Computed values

- InCu3Au4Sn4 (C2/m), (100) surface, 13.2 Å film: PET-OMat-S (machine-learned potential) surface energy σ 0.53 J/m2
- Zr5TiZn6 (Cmmm), (010) facet, d_slab = 13.8 Å: HSE12 (remark: doubtful: it includes the strain energy of another functional's geometry) surface energy σ 1.93 J/m2
- trigonal GST-147: HISS+SOC calculated energy gap between occupied and unoccupied states 0.018 eV
- 1T-SnSe2 (P-3m1), Cd substituting for Sn, 1 in 9: r²SCAN+rVV10 unit cell dimension a 3.836 Å, cell parameter along the c axis 6.067 Å, average of the 6 shortest interatomic distances from the doping site 2.771 Å, ΔV_atom/V_atom -1.927 %
- Ba2Ga6SiGe (Amm2): MS0 (remark: doubtful: it includes the strain energy of another functional's geometry) formation energy per atom -0.39 eV per atom
- InGa6P5As2 (R3m), neutral P vacancy (VP) (site 5 of 5), simulation box of 42 atoms: r²SCAN+D3(BJ)-ATM (remark: doubtful: the moment doesn't fit the electron count, so bands are partly filled on this k-mesh) total magnetic moment per cell 0.625 Bohr magnetons, highest spin magnetic moment among all atomic sites 0.085 Bohr magnetons
- ordered Hf0.25Zr0.75S2 (P2/m), sheet, number of layers: 1: DFT (PBEsol) mh* (harmonic average over directions) 0.245 m_0
- Cs2TaBrCl3I2 (Fmm2): HSE06 hybrid DFT cell volume per atom 38.7 Å³ per atom
- Co3Ni3Cu (R3m): EAM (force field) C44 61.76 GPa, ν_VRH 0.313
- V5MnRu4 (P4/mmm), (101) facet, d_slab = 11.5 Å: r²SCAN+rVV10 electronic density of states near the Fermi level (within about 0.2 eV) 0.776 states/eV per atom
- ordered RhAs0.5Sb0.5 (P2_1/c), (001) facet, d_slab = 14.4 Å: EV93 work function 4.24 eV
- TlHgInBr5Cl (P1): r2SCAN meta-GGA B0 14 GPa
- Ta5Fe (P4/mmm), (101) surface, 12.1 Å film: mBEEF (remark: doubtful: it includes the strain energy of another functional's geometry) surface energy σ 2.74 J/m2
- TaNi6Ga (P-6m2), neutral Ni vacancy (VNi) (site 2 of 2), 24-site supercell, all Δμ = 0 relative to the elemental phases: optB88-vdW (remark: doubtful: it includes the strain energy of another functional's geometry) E_form 1.37 eV
- Pb3Zn2S5 (C2/m): r2SCAN meta-GGA mh* (harmonic average over directions) 0.346 m_0
- CrGaSe3 (P2_1/m), sheet, number of layers: 1: HISS ionization potential (IP) 6.26 eV
- WMoSSe3 (P2/m), Bi substitutional on Se (BiSe) (site 3 of 3), site fraction 1/12: rVV10 (remark: doubtful: the moment doesn't fit the electron count, so bands are partly filled on this k-mesh) total magnetic moment per cell 0.749 Bohr magnetons, highest spin magnetic moment among all atomic sites 0.103 Bohr magnetons
- GdVO4 (I41/amd), Ir substituting for V, 1 in 6: HISS (remark: doubtful) calculated width of the largest electronic gap close to EF 2.771 eV
- Hf6Zr2CN7 (Pmmm), P substitutional on N (PN) (site 5 of 5), site fraction 1/14: r2SCAN meta-GGA electronic density of states near the Fermi level (within about 0.4 eV) 0.277 states/eV per atom
- CsFe2SbP (Cmcm): HSE06 hybrid DFT electronic density of states near the Fermi level (within about 0.4 eV) 0.283 states/eV per atom, electron spin polarization in an energy window around EF 90.44 %, highest spin magnetic moment among all atomic sites 2.660 Bohr magnetons
- Ba2EuReO6 (Fm-3m), (110) facet, d_slab = 11.9 Å: HSE06 hybrid DFT (remark: not the ground state; doubtful) E_vac − E_CBM 2.97 eV
- MoCr4Pt (F-43m), Fe substitutional on Cr (FeCr), site fraction 1/16: DFT-LDA electronic density of states near the Fermi level (within about 0.4 eV) 0.943 states/eV per atom
- Ca3CdZn2N2As2 (Pm): r2SCAN meta-GGA CBM effective mass 0.12 m_0
- RbMgH2F (P4/mmm), Sr substituting for Rb, 1 in 8: DFT-LDA calculated width of the largest electronic gap close to EF 2.161 eV, calculated energy gap between occupied and unoccupied states 0.000 eV
- Mg6SiO8 (Fm-3m), Sb substitutional on Mg (SbMg), site fraction 1/12: r2SCAN meta-GGA substitution energy 9.37 eV
- Ba2In2O5 (barium indate) (C2/m): MACE-MPA-0 (machine-learned potential) formation energy per atom -2.14 eV per atom
- Ca6IrAg5 (C2/m), Cd substituting for Ag (next to 8 Ca), 1 in 15: r²SCAN+SOC (remark: doubtful: it includes the strain energy of another functional's geometry) substitution energy 0.05 eV
- CuGa4AlTe8 (P-42m), In substituting for Ga, 1 in 8: r2SCAN meta-GGA unit cell dimension a 5.992 Å, cell parameter along the c axis 12.06 Å, average of the 4 shortest interatomic distances from the doping site 2.804 Å, ΔV_atom/V_atom 1.461 %
- BaPt4In6 (I-42m), (100) surface, 10.6 Å film: HISS calculated energy band gap 0.00 eV
- H6CdI2C2N2O2 (P-1), P substituting for C, 1 in 4: rev-vdW-DF2 calculated energy gap between occupied and unoccupied states 0.528 eV
- L21 Co2FeAl, Sn substitutional on Co (SnCo), site fraction 1/16: DFT (PBEsol) electronic density of states near the Fermi level (within about 0.4 eV) 0.603 states/eV per atom, electron spin polarization in an energy window around EF -33.12 %, total magnetic moment per cell 39.77 Bohr magnetons, highest spin magnetic moment among all atomic sites 2.774 Bohr magnetons
- Mg4Zn3 (R-3), Cu substitutional on Mg (CuMg) (next to 8 Mg and 6 Zn), site fraction 1/16: DFT-LDA (remark: doubtful: it includes the strain energy of another functional's geometry) substitution energy -0.26 eV